First-principles data

## SnPdBa4 in No. 15
DFT (r2SCAN) results
density of states at the Fermi level: 0.67 per eV per atom

## PdRh5Fe2 in No. 139
DFT (r2SCAN) results
density of states at the Fermi level: 0.73 per eV per atom

## Nb5Sb in No. 65
DFT (r2SCAN) results
density of states at the Fermi level: 0.79 per eV per atom

## Ag2Pd8Y in No. 12
DFT (r2SCAN) results
density of states at the Fermi level: 0.61 per eV per atom

## ZnFeSrP in No. 129
r²SCAN+rVV10 results
density of states at the Fermi level: 0.48 per eV per atom

## Pd2IrY8 in No. 12
DFT (r2SCAN) results
density of states at the Fermi level: 0.88 per eV per atom

## AlSrSi in No. 187
DFT (r2SCAN) results
density of states at the Fermi level: 0.39 per eV per atom

## InTiZrSc in No. 129
DFT (r2SCAN) results
density of states at the Fermi level: 0.85 per eV per atom